Calculated properties

## AlN [P63mc], recoiling N atom, wurtzite structure, bonded to 4 Al, 192-atom cell at 0 K, kicked about 3° off [10-10], 59° from pointing at a bonded neighbour, on a line that passes 0.5 Å from the Al atom 3.6 Å ahead, one trajectory after a recoil of 15.7 eV
r2SCAN molecular dynamics results
number of vacant Al sites left: 0.00
number of vacant N sites left: 1
number of atoms left out of place (interstitial, shifted or on another element's site): 2
number of atoms that took a like atom's site: 0.00
final distance of the struck atom from its site: 2.9 Å